Calculated properties

* cyclo[C(CH2CH3)(O)CHCHCHCH] adsorbed on Co(0001): rev-vdW-DF2 smallest bond length between C of the adsorbate and Co of the surface 2.03 angstrom, smallest bond length between O of the adsorbate and Co of the surface 2.01 angstrom, r_max(C–C), adsorbate-internal bonds 1.55 angstrom, d_C–O of the adsorbed species 1.46 angstrom
* CHNH2 on Al/Co-terminated CoAl(110): rev-vdW-DF2 (remark: some starts fell apart, so it may be short-lived) smallest bond length between C of the adsorbate and Co of the surface 1.90 angstrom, smallest bond length between C of the adsorbate and Al of the surface 2.23 angstrom, smallest bond length between N of the adsorbate and Co of the surface 2.00 angstrom, d_C–H of the adsorbed species 1.12 angstrom, d_C–N of the adsorbed species 1.44 angstrom, longest N–H bond in the adsorbed species 1.03 angstrom